Formula  Case  Functional  Remark  Result
RuCl₂(CO)₃* dissociation to RuCl(CO)₃* + Cl* on NH/Ru(0001) with 7.9 NH species/nm²  1.02 nm² surface supercell  harmonic transition-state theory on r2SCAN+rVV10//rev-vdW-DF2  the same calculation in rev-vdW-DF2 missed its lab check on clean surfaces' barriers; the layer rearranges into a higher form than its reference, and a lower one may exist; the barrier may be too high, as the path starts above the reactants' lowest state; may be too fast, as any rise to the separated fragments isn't counted  log10 of the forward rate constant in s⁻¹ (200 °C) 4.9; log10 of the forward rate constant in s⁻¹ (300 °C) 6.4; log10 of the forward rate constant in s⁻¹ (400 °C) 7.4
H-transfer step from adsorbed CH₂ to the Ir(100) surface, CH₂* → CH* + H*  -  harmonic transition-state theory on RPBE//rev-vdW-DF2  -  log10 of the forward rate constant in s⁻¹ (200 °C) 10.9; log10 of the forward rate constant in s⁻¹ (300 °C) 11.3; log10 of the forward rate constant in s⁻¹ (400 °C) 11.6; log10 of the backward rate constant in s⁻¹ (300 °C, per site at unit coverages) 4.0
chd* → cyclo[CH₂CHCHCHCHCH]* + H* on Mo(110) at a C₆H₆ precoverage of 1.7 nm⁻²  1.75 nm² cell, chd: 1,3-cyclohexadiene  harmonic transition-state theory on RPBE//rev-vdW-DF2  may be too fast, as any rise to the separated fragments isn't counted  log10 of the forward rate constant in s⁻¹ (200 °C) 10.6; log10 of the forward rate constant in s⁻¹ (300 °C) 11.0; log10 of the forward rate constant in s⁻¹ (400 °C) 11.3
the reaction ZrI* + H* → Zr* + HI* on Al-terminated D023-ZrAl3(110)  -  harmonic transition-state theory on rev-vdW-DF2  this method missed its lab check on barriers; no saddle was found on the path  log10 of the forward rate constant in s⁻¹ (200 °C, per site at unit coverages) -13.0; log10 of the forward rate constant in s⁻¹ (300 °C, per site at unit coverages) -8.2; log10 of the forward rate constant in s⁻¹ (400 °C, per site at unit coverages) -4.8; log10 of the backward rate constant in s⁻¹ (300 °C, per site at unit coverages) 12.8
transfer of the cyclo[C(CH₂)CHCHCHCH] ligand from Rh(cyclo[C(CH₂)CHCHCHCH])(chd)* to the Rh(100) surface, leaving Rh(chd)*  chd: 1,3-cyclohexadiene  harmonic transition-state theory on RPBE//rev-vdW-DF2  an adsorbate's ring lies on the surface, and has nearly left its metal  log10 of the forward rate constant in s⁻¹ (200 °C) 10.4; log10 of the forward rate constant in s⁻¹ (300 °C) 10.7; log10 of the forward rate constant in s⁻¹ (400 °C) 11.0
reaction Cu(hfac)(vtms)* → Cu(hfac)* + vtms* on Al-terminated θ-CuAl2(001) precovered with 1.6 CH3CH(CH2)CH3 per nm²  1.83 nm² cell, hfac: hexafluoroacetylacetonate, vtms: vinyltrimethylsilane, SiC5H12  harmonic transition-state theory on r2SCAN+rVV10//rev-vdW-DF2  the same calculation in rev-vdW-DF2 missed its lab check on clean surfaces' barriers; the layer has a lower arrangement that the search missed; the barrier may be too high, as the path starts above the reactants' lowest state; the saddle has no imaginary mode on a rigid slab; the layer rearranges into a lower form than its reference; may be too fast, as any rise to the separated fragments isn't counted  log10 of the forward rate constant in s⁻¹ (200 °C) 3.2; log10 of the forward rate constant in s⁻¹ (300 °C) 5.0; log10 of the forward rate constant in s⁻¹ (400 °C) 6.3; log10 of the reaction probability per collision from the gas (300 °C, if the layer doesn't block it) 0.0
the reaction RuCl4* + H* → RuCl3* + HCl* on Al/Ru-terminated RuAl(110)  -  harmonic transition-state theory on optB88-vdW//rev-vdW-DF2  the same calculation in rev-vdW-DF2 missed its lab check on barriers; only an estimate, as no saddle converged  log10 of the forward rate constant in s⁻¹ (200 °C, per site at unit coverages) -9.6; log10 of the forward rate constant in s⁻¹ (300 °C, per site at unit coverages) -5.2; log10 of the forward rate constant in s⁻¹ (400 °C, per site at unit coverages) -2.1; log10 of the backward rate constant in s⁻¹ (300 °C, per site at unit coverages) 10.5
the reaction Ti(CH3)Cl3* + Si* → Ti(CH3)Cl2* + SiCl* on Si-terminated C54-TiSi2(111) precovered with 8.8 Si per nm²  1.36 nm² cell  harmonic transition-state theory on optB88-vdW//rev-vdW-DF2  the same calculation in rev-vdW-DF2 missed its lab check on clean surfaces' barriers; the barrier may be too low, as DFT didn't follow the whole path; DFT didn't follow the whole path; may be too fast, as any rise to the separated fragments isn't counted  log10 of the forward rate constant in s⁻¹ (200 °C, per site at unit coverages) 8.7; log10 of the forward rate constant in s⁻¹ (300 °C, per site at unit coverages) 9.3; log10 of the forward rate constant in s⁻¹ (400 °C, per site at unit coverages) 9.8
surface reaction Al(CH₃)Cl* → Al(CH₃)* + Cl* over η2-CuAl(001) (Al/Cu termination, b < c < a setting)  -  harmonic transition-state theory on optB88-vdW//rev-vdW-DF2  the same calculation in rev-vdW-DF2 missed its lab check on barriers  log10 of the forward rate constant in s⁻¹ (200 °C) 7.2; log10 of the forward rate constant in s⁻¹ (300 °C) 8.2; log10 of the forward rate constant in s⁻¹ (400 °C) 8.9; log10 of the backward rate constant in s⁻¹ (300 °C, per site at unit coverages) 7.9
reaction Ni(CO)₄* → Ni(CO)₃* + CO* on Al/Ni-terminated NiAl(110) precovered with 2.1 CH₃CH(CH₂)CH₃ per nm²  0.94 nm² surface supercell  harmonic transition-state theory on r2SCAN+rVV10//rev-vdW-DF2  the same calculation in rev-vdW-DF2 missed its lab check on clean surfaces' barriers; an adsorbed state may be short-lived; no saddle, as the path falls straight to the products; may be too fast, as any rise to the separated fragments isn't counted  log10 of the forward rate constant in s⁻¹ (200 °C) 13.0; log10 of the forward rate constant in s⁻¹ (300 °C) 13.1; log10 of the forward rate constant in s⁻¹ (400 °C) 13.1
*CHOH → *COH + *H on Ni₂Al₃(101̄1) (Al-terminated)  -  harmonic transition-state theory on rev-vdW-DF2  this method missed its lab check on barriers  log10 of the forward rate constant in s⁻¹ (200 °C) -0.9; log10 of the forward rate constant in s⁻¹ (300 °C) 1.6; log10 of the forward rate constant in s⁻¹ (400 °C) 3.5; log10 of the backward rate constant in s⁻¹ (300 °C, per site at unit coverages) 0.1
the reaction Co(PF3)4* → Co(PF3)3* + PF3* on Co/Si-terminated CoSi2(110)  -  harmonic transition-state theory on RPBE//rev-vdW-DF2  -  log10 of the forward rate constant in s⁻¹ (200 °C) 1.2; log10 of the forward rate constant in s⁻¹ (300 °C) 2.9; log10 of the forward rate constant in s⁻¹ (400 °C) 4.1; log10 of the backward rate constant in s⁻¹ (300 °C, per site at unit coverages) -18.7